PBEsol0 gives a sheet of Sc6SSe4Te4 an electron affinity of 4.53 eV.
PBE0@PBE predicts that a sheet of ZrNCl (+1.5% uniaxial strain in its plane, at right angles to a shortest lattice vector) has an electron affinity of 3.95 eV.
r²SCAN gives an ultrathin sheet of PbBr2 (lead bromide) an electron affinity of 4.09 eV.
PBE+D3(BJ) gives an ultrathin sheet of Cl1 P1 Zn2 an electron affinity of 4.00 eV.
r²SCAN predicts that a sheet of YInNb2S4Se4 (remark: doubtful) has an electron affinity of 5.51 eV.
rVV10 predicts that a sheet of GeSb2SeTe3 (remark: doubtful) has an electron affinity of 4.22 eV.
PBE predicts that a sheet of GeBiInTe4 (+0.5% biaxial strain in its plane) (remark: doubtful) has an electron affinity of 4.51 eV.
PBE predicts that an ultrathin sheet of Mo1 S4 W1 (+0.75% biaxial strain in its plane) has an electron affinity of 4.20 eV.
RPBE predicts that a sheet of WTe2 (+1.6% uniaxial strain in its plane, at right angles to a shortest lattice vector, other dimensions held) has an electron affinity of 3.45 eV.
r²SCAN gives a sheet of Pb2SSe (+1% biaxial strain in its plane) (remark: doubtful) an electron affinity of 2.78 eV.
PBE+rVV10L predicts that an ultrathin sheet of Mo1 S6 W2 (+1.2% uniaxial strain along a shortest lattice vector) has an electron affinity of 3.99 eV.
BLYP gives an ultrathin sheet of In2 S1 Se1 (+2.4% biaxial strain in its plane) (remark: doubtful) an electron affinity of 5.16 eV.
revPBE predicts that an ultrathin sheet of Cd1 O6 Pb5 has an electron affinity of 1.81 eV.
HSE06 predicts that an ultrathin sheet of I2 Li4 O1 (+0.75% biaxial strain in its plane) has an electron affinity of 1.29 eV.
TPSS predicts that an ultrathin sheet of S6 Sn2 Ti1 (+0.75% biaxial strain in its plane) has an electron affinity of 5.88 eV.
PBEsol gives an ultrathin sheet of Cl1 Sc1 Te1 (-1% uniaxial strain along a shortest lattice vector) an electron affinity of 4.96 eV.
PBE gives a sheet of Bi2ScSbTe6 (remark: doubtful) an electron affinity of 4.57 eV.
PBE0@PBE predicts that an ultrathin sheet of Mo1 S1 Se1 (+1% biaxial strain in its plane) has an electron affinity of 3.58 eV.
r²SCAN predicts that an ultrathin sheet of Hf1 S2 Se2 Sn1 (+2% uniaxial strain in its plane, at right angles to a shortest lattice vector) (remark: doubtful) has an electron affinity of 6.24 eV.
rVV10 gives an ultrathin sheet of Ga1 In5 Se6 (remark: doubtful) an electron affinity of 4.70 eV.
LDA gives a sheet of MgMnBr4 an electron affinity of 4.69 eV.
PBEsol predicts that a sheet of SnO (+1.6% biaxial strain in its plane) has an electron affinity of 3.02 eV.
HSE06 predicts that an ultrathin sheet of Sc2 Se4 Sn1 (remark: doubtful) has an electron affinity of 5.45 eV.
HSE06 gives a sheet of InCr3O4Cl4 (remark: doubtful) an electron affinity of 3.76 eV.